Calculations on the complex formed by aluminum incorporated on the zinc sublattice and a vacancy on the indium sublattice in GaInO4Zn [P2/m] (Ga and Zn ordered in rows, charge -1, spin 1/2, on the In site with 6 O at a mean 2.19 Å, about Cs symmetry, nucleus: In with 6 O at 2.10 to 2.28 Å, 2.22 Å from the atom with the most spin, mean of 2 alike) with HSE yield a ¹¹⁵In nuclear quadrupole coupling constant of 154 MHz, an EFG asymmetry (Vxx − Vyy)/Vzz of 0.54, a net unpaired spin inside the atomic Voronoi polyhedron of -0.005 electrons, a Ns↑ − Ns↓ in the atom's PAW sphere of -0.003 electrons and a PAW-sphere p spin population of the atom of -0.005 electrons.

With HSE, we obtain for the complex formed by silicon incorporated on the indium sublattice and an oxygen self-interstitial in bixbyite In2O3 (charge +2, spin 1/2, on the In site with 6 O at a mean 2.19 Å, about C1 symmetry, nucleus: In with 6 O at 2.11 to 2.21 Å, 2.6 Å from the atom with the most spin) a ¹¹⁵In nuclear quadrupole coupling constant of -116 MHz, an EFG asymmetry (Vxx − Vyy)/Vzz of 0.82, a net unpaired spin inside the atomic Voronoi polyhedron of -0.002 electrons, a Ns↑ − Ns↓ in the atom's PAW sphere of -0.001 electrons and a PAW-sphere p spin population of the atom of -0.002 electrons.